First-principles data

## beta-BiI
Boltzmann transport at a constant relaxation time (r2SCAN's bands fitted to HSE06's, with spin-orbit coupling) results
Seebeck coefficient at 600 K and a hole concentration of 10²⁰ cm⁻³ in the constant relaxation time approximation: 107 μV/K
p-type power factor anisotropy at 600 K (best-axis peak over worst-axis value at the same doping): 340.3
complexity factor (n-type, 10²⁰ carriers/cm³, 600 K): 1.0
Fermi surface complexity factor at 600 K for a hole concentration of 10²⁰ cm⁻³: 1.5